Simulation summary

cubic calcium metasilicate perovskite (Pm3̄m) was studied in TM, where its calculated max. energy gap near EF equals 4.213 eV and its calculated energy separation between the highest filled and lowest empty states equals 4.213 eV.

Rb2MnF5 (P4/mmm) was studied in PBEsol+U, where its calculated max. energy gap near EF equals 2.408 eV and its calculated energy separation between the highest filled and lowest empty states equals 2.408 eV.